Calculated properties

| crystal | case | method | remark | result |
|---|---|---|---|---|
| SnS-type monolayer of PbSnS₂ (Sn and S above, Pb and S below) | zigzag-polarized form, at the polar phase's lattice | r2SCAN+rVV10 | not checked against measurements | energy referenced to the polar state 23.56 meV per 4-atom cell |
| amorphous In-Zn oxide (In:Zn = 1:2) | Zn atom (bonded to 4 O; 3.93 Å from the defect) at an O vacancy holding one H (charge +1; as H on metal; the missing O was bonded to 2 In and 2 Zn; nearest metals Zn at 2.0 Å, In at 2.1 Å, Zn at 2.1 Å, In at 2.5 Å and Zn at 2.9 Å) | LAK on r2SCAN geometries | such values missed their lab check; a learned potential made the glass | ⁶⁷Zn C_Q 31.8 MHz |
| Sc solutes at the coherent Σ3 (112) twin, tilt axis [11̄0], in bcc Mo | substitutional at Mo site, 1.37 solute atoms/nm² | PBEsol + Landauer transport | the same calculation in r2SCAN missed its lab check on pure metals' clean boundaries; the solute hardly binds there; the solute's site lies off the boundary plane; may not be converged | increase in resistance-area product over the clean boundary 0.092 fΩ m²; area-normalized resistance 0.740 fΩ m²; average probability of electron reflection 47.9 %; Landauer conductance per unit area 0.6470 ×10¹⁵ S/m² |
| bimolecular gas-phase exchange BBr₃ + AlI₃ → BBr₂I + AlBrI₂ | - | PW6B95-D3(BJ)//ωB97X-D3(BJ) | not checked against measurements | singlet TS enthalpy at 298 K with respect to the isolated reactants (step 2 of 2) -22.5 kJ mol⁻¹ |
| rutile titanium dioxide | Cr on the Ti site, charge 0, spin 1, about C2 symmetry, nucleus: Ti with 6 O at 1.85 to 2.09 Å, 3.55 Å from the atom with the most spin, mean of 2 alike | r2SCAN on HSE06 geometries | not checked against measurements | C_Q(⁴⁷Ti) -21.9 MHz |
| a-InGaO (In:Ga = 1:1) | O atom (bonded to 1 In and 2 Ga; 3.82 Å from the defect) at an O vacancy (charge +2; the missing O was bonded to 1 In and 2 Ga; nearest metals Ga at 1.8 Å, In at 1.9 Å, Ga at 2.9 Å, Ga at 3.2 Å and In at 3.7 Å) | r²SCAN | not checked against measurements; a learned potential made the glass; without the cell's charged background, about 0.2 eV higher per unit of positive charge; with the core hole its sign may differ | O 1s binding energy shift in the initial-state approximation, relative to the O mean in the pristine film 0.09 eV; change in the atom's initial-state O 1s binding energy on introducing the defect -0.21 eV |
| amorphous phase of In-Ga-Zn-O with 5:1:6 cation stoichiometry | Zn atom (bonded to 5 O; 3.24 Å from the defect) at interstitial H (charge -1; as H on metal; nearest metals In at 1.8 Å, Ga at 2.2 Å, Zn at 2.6 Å, Zn at 2.7 Å and Ga at 2.9 Å) | LAK on r2SCAN geometries | such values missed their lab check; a learned potential made the glass; usually not the lowest form at this charge | ⁶⁷Zn C_Q 13.9 MHz |
| gaseous AlH3(py) | name: trihydrido(pyridine)aluminium | G0W0@ωB97X-D3(BJ)//ωB97X-D3(BJ) | - | negative of the energy of occupied level 1 relative to vacuum, counted from the highest, degenerate levels grouped 9.8 eV |